Simulation summary

When the reaction Ir(EtCp)(cod)* → Ir(cyclo[CCH2CH2CHCHCH2CH2CH])(EtCp)* + H* on Ir(111) precovered with 3.7 CO per nm² (1.61 nm² cell, cod: 1,5-cyclooctadiene) is calculated with RPBE//rev-vdW-DF2 (remark: any barrier to entering the layer is left out), the apparent activation energy relative to the gas-phase reactant is 1.60 eV.

We ran r²SCAN+rVV10//rev-vdW-DF2 on N$_2$H$_4$* dissociation to 2 NH$_2$* on Mo(110) pre-covered with 5.3 Cl atoms/nm² (supercell area of 1.12 nm²) (remark: the same calculation in rev-vdW-DF2 missed its lab check on clean surfaces' barriers; the layer rearranges into a higher form than its reference, and a lower one may exist; any barrier to entering the layer is left out) and found that its apparent activation energy relative to the gas-phase reactant is -1.23 eV.

We ran r²SCAN+rVV10//rev-vdW-DF2 on the reaction chd* → cyclo[CH2CHCHCHCHCH]* + H* on Ru(0001) precovered with 1.9 chd per nm² (1.59 nm² cell, chd: 1,3-cyclohexadiene) (remark: the same calculation in rev-vdW-DF2 missed its lab check on clean surfaces' barriers; any barrier to entering the layer is left out) and found that its apparent activation energy relative to the gas-phase reactant is -2.15 eV.

When the surface reaction Al(CH$_3$)$_2$Cl(ads) → Al(CH$_3$)$_2$(ads) + Cl(ads) on Al/Sc-terminated Al$_3$Sc(111) initially covered with CH$_3$ at 8.6 per nm² (supercell area of 1.16 nm²) is calculated with RPBE//rev-vdW-DF2, the apparent activation energy relative to the gas-phase reactant is 2.24 eV.

When the reaction SiI4* → SiI3* + I* on Co/Si-terminated CoSi2(110) is calculated with RPBE//rev-vdW-DF2, the apparent activation energy relative to the gas-phase reactant is 0.22 eV.

We ran r²SCAN+rVV10//rev-vdW-DF2 on the reaction Rh(C2H4)2(Cp)* → Rh(C2H4)2* + (Cp)* on Rh(111) precovered with 5.1 H per nm² (supercell area of 1.57 nm²) (remark: the same calculation in rev-vdW-DF2 missed its lab check on clean surfaces' barriers; the path may rise further; any barrier to entering the layer is left out; only an estimate, as no saddle converged; the slab's lower magnetic state isn't used) and found that its apparent activation energy relative to the gas-phase reactant is -1.01 eV.

When the splitting of SiH$_3$CH$_3$* into CH$_3$* and SiH$_3$* on the silicon-terminated (10$\bar{1}$2) face of NbSi$_2$ already carrying 16.3 adsorbed fluorine atoms per square nanometer (supercell area of 1.53 nm²) is calculated with RPBE//rev-vdW-DF2 (remark: the layer has a lower arrangement that the search missed; the surface itself rearranges; the layer rearranges into a higher form than its reference, and a lower one may exist; may include a further rebuilding of the surface; a lower path, on which other bonds change too, may exist), the apparent activation energy relative to the gas-phase reactant is 5.23 eV.

We ran r²SCAN+rVV10//rev-vdW-DF2 on the reaction SiH2I2* → SiH2I* + I* on Si-terminated TaSi2(10-12) precovered with 7.9 CH3 per nm² (1.53 nm² cell) (remark: the same calculation in rev-vdW-DF2 missed its lab check on clean surfaces' barriers; the layer has a lower arrangement that the search missed; the surface itself rearranges; a lower path, on which other bonds change too, may exist; the barrier may be too low, as DFT didn't follow the whole path) and found that its apparent activation energy relative to the gas-phase reactant is 1.69 eV.

We ran RPBE//rev-vdW-DF2 on the surface reaction SiHCl$_3$(ad) → SiHCl$_2$(ad) + Cl(ad) on the Si termination of C54-TiSi$_2$(111) in the presence of 17.6 preadsorbed Ti atoms per nm² (supercell area of 1.36 nm²) (remark: the program warned about an electronic state; the path may rise further; only an estimate, as no saddle converged; a reactant or product has no intact minimum; further bonds break past the saddle) and found that its apparent activation energy relative to the gas-phase reactant is 0.23 eV.

We ran optB88-vdW//rev-vdW-DF2 on the reaction Mo((CH3)3CN)2(N(CH3)2)2* → Mo(CH3C(CH2)(CH3)N)((CH3)3CN)(N(CH3)2)2* + H* on Si-terminated tetragonal MoSi2(112) precovered with 19.4 Mo per nm² (supercell area of 1.65 nm²) (remark: the same calculation in rev-vdW-DF2 missed its lab check on clean surfaces' barriers) and found that its apparent activation energy relative to the gas-phase reactant is -5.39 eV.

When RuCl2(CO)3(a) → RuCl2(CO)2(a) + CO(a) on Al-terminated RuAl(100) with 1.9 adsorbed CH3CH(CH2)CH3 per nm² (A = 1.07 nm²) is calculated with rev-vdW-DF2 (remark: this method missed its lab check on clean surfaces' barriers), the apparent activation energy relative to the gas-phase reactant is -3.60 eV and the coverage-induced shift of the transition-state energy from its clean-surface value, both relative to the gas phase is 0.13 eV.